| Crystal | Space group | Functional | Remark | Result | measured |
|---|---|---|---|---|---|
| wurtzite ZnO | - | BLYP | - | highest phonon at Γ with LO-TO splitting 509 cm⁻¹ | zone-centre LO phonon 583 cm⁻¹ (wurtzite, E1 (E perpendicular to c)) |
| perovskite KCoF3 | Pm-3m | RPBE | the highest of several | LO phonon at Γ 419 cm⁻¹ | - |